Computed values

Calculations on an In atom (in C6H20InN3; bonded to 3 N, and to 2 O of the surface) of reacted In(NMe2)3 (turned into C6H20InN3 (with H2 from the slab, on O)) on α-cristobalite SiO2(101) with 4.9 single silanols per nm² (coverage 0.61 per nm²) with r2SCAN on r2SCAN+rVV10 geometries (remark: other products may be lower) yield a Bader effective charge of indium in the ground state of 1.81 e, a Bader charge on In in the core-hole state, including the charge of the hole of 2.21 e and a gain in QTAIM electron population of the adsorbate due to the core hole (exaggerates the charge transfer) of 0.23.

With r2SCAN on r2SCAN+rVV10 geometries, we obtain for a surface In atom (bonded to 5 O, and to S of the adsorbate; 1.6 Å below the adsorbate-free surface's top heavy atom) beside reacted EtSH (split into C2H5S (on In) and H (on O)) on hydroxylated (111)-oriented slab of bixbyite In2O3 with 3.4 bridged OH groups per nm² (coverage 0.56 × 10¹⁴ cm⁻²) (remark: other products may be lower) a Bader effective charge of indium in the ground state of 1.81 e and a Bader charge on In in the core-hole state, including the charge of the hole of 2.19 e.

With r2SCAN on r2SCAN+rVV10 geometries, we obtain for an In atom (bonded to N and 2 C) of gaseous (bis(trimethylsilyl)amido)diethylindium (InEt2(hmds)) (isolated molecule) a Bader effective charge of indium in the ground state of 1.29 e and a Bader charge on In in the core-hole state, including the charge of the hole of 1.66 e.

Calculations on an In atom (bonded to 3 C, and to 2 N and Al of the surface) of intact adsorbed InMe3 on bare AlN(10-10) (coverage 1.08 per nm²) with r2SCAN on r2SCAN+rVV10 geometries (remark: partly dissociated, with a bond stretched by over 18%; at best metastable, as a reacted form is lower) yield a Bader effective charge of indium in the ground state of 1.47 e, a Bader charge on In in the core-hole state, including the charge of the hole of 1.76 e and a gain in QTAIM electron population of the adsorbate due to the core hole (exaggerates the charge transfer) of 0.35.

With r²SCAN, we obtain for a vanadium-for-gallium substitution in InGaZnO4 (space group P2/m) (host with row-type Ga–Zn order, defect in charge state q = +2) a Bader charge on a single In atom at 3.6 Å from the defect centre of 1.95 e and a Bader charge on a single O atom at 3.9 Å from the defect centre of -1.29 e.

With r2SCAN+rVV10, we obtain for one In atom on free-standing monolayer GaS with one S vacancy in the upper face (where it lands from below) a Bader charge of In of 0.73 e, a Hirshfeld atomic spin moment, In of 0.00 μ_B, a total magnetic moment of 1 μ_B and a shortest indium–sulfur distance of 2.92 angstrom.

Calculations on an extra In atom in OSG (SiCOH) with a methyl group on every Si (for q = +2, averaged over cells with only the lowest-energy site of each counted) with r²SCAN (remark: the glass is a bond-switching model) yield a Bader charge of In of 1.46 e and a total magnetic moment of 1 μ_B.

Calculations on a surface In atom (bonded to 4 P; 1.6 Å below the surface's top heavy atom; one of 8 alike) of InP(100)-(2×2), ending in P dimers with one H each with r2SCAN on r2SCAN+rVV10 geometries yield a Bader effective charge of indium in the ground state of 0.89 e and a Bader charge on In in the core-hole state, including the charge of the hole of 1.00 e.

Calculations on indium interstitial in amorphous Si4O5N2 (in charge state +1, mean value across supercells) with r²SCAN (remark: a learned potential made the glass) yield an atoms-in-molecules charge of In in the pre-migration state of 0.83 e, a total magnetic moment in the initial state of migration of 0 μ_B, a NN distance of In (initial state, IS, of the migration path) of 2.51 angstrom and an elastic strain energy of the glass network at the start of migration of 0.41 eV.

With r²SCAN, we obtain for an extra In atom in borosilicate glass with four B to 15 Si (charge +3, mean over cells' lowest sites) (remark: the glass is a bond-switching model) a Bader charge of In of 2.07 e and a total magnetic moment of 0 μ_B.

With r2SCAN on r2SCAN+rVV10 geometries, we obtain for an In atom (in C2H6In; bonded to 2 C, and to 2 O of the surface) of reacted InMe3 (split into C2H6In (on O) and CH3 (on Zn)) on hydroxylated wz-ZnO(0001) (5.6 μ-OH nm⁻²) (coverage 0.92 × 10¹⁴ cm⁻²) (remark: the slab has an unscreened polarization field; other products may be lower) a Bader effective charge of indium in the ground state of 1.48 e, a Bader charge on In in the core-hole state, including the charge of the hole of 1.88 e and a gain in QTAIM electron population of the adsorbate due to the core hole (exaggerates the charge transfer) of 0.25.

Calculations on single In atom on S-deficient freestanding monolayer 1T-ZrS2, one S atom removed from the top surface (as adsorbed, bottom-side approach) with r2SCAN+rVV10 yield a Bader charge of In of 0.72 e and a shortest indium–sulfur distance of 2.87 angstrom.

With r²SCAN, we obtain for In on Ta's site in amorphous Ru50Ta50 (mean over sites) (remark: a learned potential made the glass) a Bader charge of In of 0.20 e, a V_Bader(In) of 16.6 Å3, an In magmom of 0.0 μ_B and a shortest In–X distance (X = any atom) of 2.73 angstrom.

Calculations on one In atom on free-standing monolayer InSe with one Se vacancy in the upper face (where it lands from above) with r2SCAN+rVV10 yield a Bader charge of In of 0.55 e, a Hirshfeld atomic spin moment, In of 0.06 μ_B, a total magnetic moment of 1 μ_B, a shortest indium–selenium distance of 2.98 angstrom and a shortest In-In distance of 3.37 angstrom.

With r2SCAN (VASP), we obtain for In on Ga's site at the intrinsic stacking fault on (111) in GaP (space group F-43m) (charge 0) an indium Bader net charge at the nearest site to the fault plane of 0.9 e, a closest indium–phosphorus contact at the position nearest the plane of the fault of 2.509 angstrom, an off-center displacement of In at the site closest to the fault plane of 0.00 angstrom, a Bader charge on In in the bulk-like region far from the fault of 0.9 e, a shortest nearest-neighbour distance d(In–P) at a site remote from the fault of 2.503 angstrom and an In off-site displacement (far from the fault plane) of 0.00 angstrom.

Calculations on substitutional In on the Si site at the (6,2) double Shockley stacking fault on the (0001) plane in SiC (space group P63mc) (4H stacking, Zhdanov indices ordered towards the Si face, total charge -1 e) with r2SCAN (VASP) yield an indium Bader net charge at the nearest site to the fault plane of 1.2 e, a closest indium–carbon contact at the position nearest the plane of the fault of 2.120 angstrom, an off-center displacement of In at the site closest to the fault plane of 0.00 angstrom, a Bader charge on In in the bulk-like region far from the fault of 1.2 e, a shortest nearest-neighbour distance d(In–C) at a site remote from the fault of 2.122 angstrom and an In off-site displacement (far from the fault plane) of 0.01 angstrom.